PBEsol predicts that a neutral missing Zn atom (site 1 of 3) in Cu₆Zn₆In in C2/m (26-atom cell, μi = μi(pure element)) (remark: doubtful) has a ΔEf of 0.81 eV.
HSE06 gives a neutral missing Sb atom in Zr₅Sb₃Se in P6₃/mcm (36-atom cell, μi = μi(pure element)) (remark: doubtful: it includes the strain energy of another functional's geometry) a ΔEf of 3.23 eV.